palmierite-type V₂Ba₃O₈, Ir_V center, 1 in 8 | r2SCAN | unit-cell edge length a: 5.806 Å | unit-cell edge length c: 21.38 Å | mean distance between the dopant and its 4 nearest neighbours: 1.866 Å | relative variation of the volume per atom: 0.471 %
Ti₂WO₆, slab cut parallel to the (10-10) plane, about 13 Å thick (on the ordered crystal's own axes) | PBEsol | unit-cell edge length a: 4.387 Å | cell parameter along the b axis: 4.954 Å | nearest-neighbor distance averaged over all atoms: 1.919 Å | vertical distance between the top and bottom atoms: 11.39 Å
MoWNb₂Se₈ (P3m1, #156), Cr_Nb center (site 1 of 2), 1 in 8 | r2SCAN+rVV10 | unit-cell edge length a: 3.374 Å | unit-cell edge length c: 26.07 Å | mean distance between the dopant and its 6 nearest neighbours: 2.529 Å | relative variation of the volume per atom: -0.242 %
Nb₅As₄ (I4/m, #87), W_Nb center (12-fold site), 1 in 15 | r2SCAN | unit-cell edge length a: 9.864 Å | unit-cell edge length c: 3.466 Å | mean distance between the dopant and its 12 nearest neighbours: 2.849 Å | relative variation of the volume per atom: -0.626 %
monoclinic CoBa₂Si₂O₇ | HSE06 | unit-cell edge length a: 8.473 Å | cell parameter along the b axis: 10.75 Å | unit-cell edge length c: 8.486 Å
Ta₂ScSr₃O₉ (P-3m1, #164) | r2SCAN | unit-cell edge length a: 5.717 Å | unit-cell edge length c: 7.003 Å
AlCl₃, Sn_Al center in a sheet, 1 in 8 | r2SCAN | unit-cell edge length a: 6.066 Å | vertical distance between the top and bottom atoms: 2.862 Å | mean distance between the dopant and its 6 nearest neighbours: 2.600 Å | relative change in area per atom: 3.512 %
CdMgSSe (Pmc2₁, #26), Cl_S center, 1 in 8 | r2SCAN | unit-cell edge length a: 4.238 Å | cell parameter along the b axis: 7.257 Å | unit-cell edge length c: 6.823 Å | mean distance between the dopant and its 4 nearest neighbours: 2.724 Å | relative variation of the volume per atom: 2.045 %
RuZnSn4 (I4/mcm), Cu substituting for Ru, 1 in 4 | r2SCAN | unit-cell edge length a: 6.773 Å | unit-cell edge length c: 11.17 Å | mean distance between the dopant and its 10 nearest neighbours: 2.868 Å | relative variation of the volume per atom: 1.968 %
TlCaBr₃, In_Ca center in a sheet, 1 in 6 | HSE06 | unit-cell edge length a: 4.322 Å | cell parameter along the b axis: 12.04 Å | vertical distance between the top and bottom atoms: 4.135 Å | mean distance between the dopant and its 6 nearest neighbours: 2.933 Å | relative change in area per atom: -0.087 %
GaNi₃Ca₂Si₄ (C222, #21) | r2SCAN | unit-cell edge length a: 5.597 Å | cell parameter along the b axis: 5.601 Å | unit-cell edge length c: 9.896 Å
La₂SrO₄ (Fd-3m, #227), P_O center, 1 in 16 | HSE06 | unit-cell edge length a: 10.40 Å | mean distance between the dopant and its 4 nearest neighbours: 2.927 Å | relative variation of the volume per atom: 3.040 %
chalcopyrite AlAgS₂ (I-42d, #122), Hg_Al center, 1 in 8 | r2SCAN | unit-cell edge length a: 5.717 Å | unit-cell edge length c: 10.56 Å | mean distance between the dopant and its 4 nearest neighbours: 2.528 Å | relative variation of the volume per atom: 1.945 %
AlCoMo₃Nb₃ (R3, #146) | r2SCAN | unit-cell edge length a: 7.098 Å | unit-cell edge length c: 8.697 Å
wurtzite-stannite HgCu₂SiSe₄, Te_Hg center, 1 in 4 | r2SCAN | unit-cell edge length a: 8.067 Å | cell parameter along the b axis: 6.782 Å | unit-cell edge length c: 6.686 Å | mean distance between the dopant and its 4 nearest neighbours: 2.731 Å | relative variation of the volume per atom: 1.496 %
AlIn₆As₂Sb₅ (Cm, #8) | r2SCAN | unit-cell edge length a: 7.813 Å | cell parameter along the b axis: 4.511 Å | unit-cell edge length c: 25.88 Å
VMoPtNi (Pmmm) | r2SCAN | unit-cell edge length a: 3.609 Å | cell parameter along the b axis: 3.765 Å | unit-cell edge length c: 3.955 Å
cubic Mg₂Ge, Ta_Mg center, 1 in 32 | r2SCAN | unit-cell edge length a: 6.357 Å | mean distance between the dopant and its 4 nearest neighbours: 2.672 Å | relative variation of the volume per atom: -0.462 %
Ta8Ge5 (R-3m) | r2SCAN | unit-cell edge length a: 5.597 Å | unit-cell edge length c: 25.82 Å
ordered GaP₀.₅As₀.₅, slab cut parallel to the (0001) plane, about 13 Å thick | PBEsol | unit-cell edge length a: 3.916 Å | nearest-neighbor distance averaged over all atoms: 2.403 Å | vertical distance between the top and bottom atoms: 10.65 Å
LuLaO₃ (P3m1, #156) | r2SCAN | unit-cell edge length a: 3.766 Å | unit-cell edge length c: 5.944 Å | crystal density: 8.229 g/cm3 | nearest-neighbor distance averaged over all atoms: 2.289 Å | shortest interatomic distance: 2.164 Å
Ti₄CSb₂ (I4/mmm, #139) | r2SCAN | unit-cell edge length a: 4.142 Å | unit-cell edge length c: 14.12 Å | crystal density: 6.130 g/cm3 | nearest-neighbor distance averaged over all atoms: 2.304 Å | shortest interatomic distance: 2.071 Å
TaNbFe2B2 (Amm2), Co substituting for Fe (next to 1 B, 4 Fe, 1 Nb and 4 Ta), 1 in 10 | r2SCAN | unit-cell edge length a: 3.074 Å | cell parameter along the b axis: 3.221 Å | unit-cell edge length c: 13.91 Å | mean distance between the dopant and its 10 nearest neighbours: 2.619 Å | relative variation of the volume per atom: -0.139 %
CuNaKAs (P2₁/m, #11), Zn_Cu center, 1 in 8 | r2SCAN | unit-cell edge length a: 5.681 Å | cell parameter along the b axis: 5.397 Å | unit-cell edge length c: 6.566 Å | mean distance between the dopant and its 2 nearest neighbours: 2.356 Å | relative variation of the volume per atom: 0.739 %